Simulation summary

* SnS2 (R-3m): HSE06 hybrid DFT calculated lowest direct bandgap 2.50 eV, calculated band-gap energy (incl. SOC) 2.26 eV, calculated E_g^dir (with SOC) 2.51 eV; vs expt.: SnS2 (CdI2 type (C6), P-3m1): smallest direct gap 2.88 eV (direct transition, optical absorption); SnS2 (phase not stated): band gap 2.18 eV (bulk)
* Sr2AuP (R3m): HSE06 hybrid DFT calculated lowest direct bandgap 0.97 eV, calculated band-gap energy (incl. SOC) 0.78 eV, calculated E_g^dir (with SOC) 0.93 eV
* Fe2(CO3)3 (R3): HSE06 hybrid DFT calculated lowest direct bandgap 3.47 eV
* NpSnBr5 (P21/m): r2SCAN+rVV10 calculated lowest direct bandgap 1.76 eV, calculated band-gap energy (incl. SOC) 1.43 eV
* Pb2As3O6Cl (Pnma): HSE06 hybrid DFT calculated lowest direct bandgap 4.60 eV, calculated band-gap energy (incl. SOC) 4.25 eV, calculated E_g^dir (with SOC) 4.28 eV
* Pb2Bi2O7 (Cm): HSE06 hybrid DFT calculated lowest direct bandgap 1.76 eV, calculated band-gap energy (incl. SOC) 1.72 eV, calculated E_g^dir (with SOC) 1.72 eV
* C12H10BiI3N2 (P-1): r2SCAN+rVV10 calculated lowest direct bandgap 2.15 eV, calculated band-gap energy (incl. SOC) 1.95 eV
* K2Na2NpS4 (C2/m): r2SCAN+rVV10 calculated lowest direct bandgap 1.49 eV, calculated band-gap energy (incl. SOC) 1.22 eV
* Rb2Tl2CdF6 (C2/m): HSE06 hybrid DFT calculated lowest direct bandgap 4.81 eV, calculated band-gap energy (incl. SOC) 4.69 eV, calculated E_g^dir (with SOC) 4.69 eV
* CsCo2PdBr8 (R-3): HSE06 hybrid DFT calculated lowest direct bandgap 1.15 eV
* LiAg3Br4 (I-42m): HSE06 hybrid DFT calculated lowest direct bandgap 3.07 eV, calculated band-gap energy (incl. SOC) 3.00 eV
* K2NaRhH6 (P-3m1): HSE06 hybrid DFT calculated lowest direct bandgap 4.47 eV, calculated band-gap energy (incl. SOC) 4.33 eV, calculated E_g^dir (with SOC) 4.36 eV
* C9H9ClN2O2 (P-1): HSE06 hybrid DFT calculated lowest direct bandgap 3.47 eV, calculated band-gap energy (incl. SOC) 3.38 eV
* C10H16 (P-421c): HSE06 hybrid DFT calculated lowest direct bandgap 6.53 eV, calculated band-gap energy (incl. SOC) 6.53 eV
* C9H10CeNO12 (P-1): HSE06 hybrid DFT calculated lowest direct bandgap 2.51 eV
* CaMn2PN (Cmcm): HSE06 hybrid DFT calculated lowest direct bandgap 1.36 eV
* C5H4Br2S4 (P21/c): HSE06 hybrid DFT calculated lowest direct bandgap 3.09 eV, calculated band-gap energy (incl. SOC) 3.06 eV
* CsNa2Cd2Cl7 (I4/mmm): r2SCAN+rVV10 calculated lowest direct bandgap 3.48 eV
* Y4Ti2Nb2O15 (Imm2): HSE06 hybrid DFT calculated lowest direct bandgap 4.30 eV, calculated band-gap energy (incl. SOC) 4.22 eV
* Na3CeI4Br2 (C2): r2SCAN+U calculated lowest direct bandgap 2.13 eV, calculated band-gap energy (incl. SOC) 2.05 eV
* Ra2La2MgTi3O12 (R-3m): HSE06 hybrid DFT calculated lowest direct bandgap 3.92 eV, calculated band-gap energy (incl. SOC) 3.76 eV, calculated E_g^dir (with SOC) 3.76 eV
* BaScPuO6 (P-31c): HSE06 hybrid DFT calculated lowest direct bandgap 3.16 eV
* YScW2N6 (C2/c): HSE06 hybrid DFT calculated lowest direct bandgap 3.04 eV, calculated band-gap energy (incl. SOC) 2.95 eV, calculated E_g^dir (with SOC) 3.03 eV
* Ba4CmIr3O12 (C2/m): HSE06 hybrid DFT calculated lowest direct bandgap 0.78 eV
* NaCm(SO4)2 (P-1): HSE06 hybrid DFT calculated lowest direct bandgap 6.97 eV, calculated band-gap energy (incl. SOC) 6.22 eV
* LiSb2F7 (Pnma): HSE06 hybrid DFT calculated lowest direct bandgap 5.98 eV, calculated band-gap energy (incl. SOC) 5.88 eV, calculated E_g^dir (with SOC) 5.93 eV
* IrSbTe (P213): GW (G0W0 from r2SCAN) calculated lowest direct bandgap 1.56 eV, quasi-particle pole strength at the valence band top 0.79, quasiparticle weight at the conduction band minimum 0.80, calculated band-gap energy (incl. SOC) 1.09 eV, calculated E_g^dir (with SOC) 1.49 eV
* Cs2NaPuF6 (Fm-3m): r2SCAN meta-GGA calculated lowest direct bandgap 1.44 eV, calculated band-gap energy (incl. SOC) 1.19 eV
* SrAl12O19 (P63mc): r2SCAN meta-GGA calculated lowest direct bandgap 5.55 eV; vs expt.: SrAl12O19 (magnetoplumbite, P63/mmc): band gap 7.6 eV (approximate)
* Ba2UF8 (I4/mmm): HSE06 hybrid DFT calculated lowest direct bandgap 3.53 eV
* Ba2SrRhO6 (C2/m): HSE06 hybrid DFT calculated lowest direct bandgap 1.45 eV
* FeTaO4 (Pbcn): HSE06 hybrid DFT calculated lowest direct bandgap 3.61 eV, calculated band-gap energy (incl. SOC) 3.46 eV